How well do first-principles methods describe AuAl (P21/m)?

### Resistivity at 300 K
| source | value | notes |
|---|---|---|
| PBEsol | 10.69 μΩ cm | calculated |
| lab | 12.4 μΩ cm | monoclinic B31 |

### Band gap
| source | value | notes |
|---|---|---|
| r2SCAN | 0.00 eV | calculated |
| PBE+D3(BJ) | 0.00 eV | calculated |
| PBEsol | 0.00 eV | calculated |
| r2SCAN+SOC | 0.00 eV | calculated |
| LDA | 0.00 eV | calculated |
| r2SCAN+rVV10 | 0.00 eV | calculated |
| mBEEF | 0.00 eV | calculated |
| HSE06 | 0.00 eV | calculated |
| HISS | 0.00 eV | calculated |
| PBE | 0.00 eV | calculated |
| optB88-vdW | 0.00 eV | calculated |
| r2SCAN-L | 0.00 eV | calculated |
| OFR2 | 0.00 eV | calculated |
| SCAN | 0.00 eV | calculated |
| lab | 0 eV | monoclinic B31, metallic, no gap |

### Density
| source | value | notes |
|---|---|---|
| PBE | 10.48 g/cm³ | calculated |
| PBEsol | 11.02 g/cm³ | calculated |
| r2SCAN | 10.88 g/cm³ | calculated |
| lab | 11 g/cm³ | distorted MnP (B31) type, X-ray density, Guinier X-ray diffraction |
| lab | 10.7 g/cm³ | monoclinic B31 |